Simulation summary

Compound, Space group, Theory, Result
ScZr4Ru5, P4/mmm, r2SCAN, elastic constant (C11) 352 GPa; elastic constant (C12) 101 GPa; elastic constant (C13) 96.1 GPa; elastic constant (C33) 347 GPa; elastic constant (C44) 67.0 GPa; elastic constant (C66) 69.6 GPa
Ru4PdGa5, P4/mmm, r2SCAN, resistivity times mean free path along worst axis 21.9 ×10⁻¹⁶ Ω m²; spin polarisation of current -1 %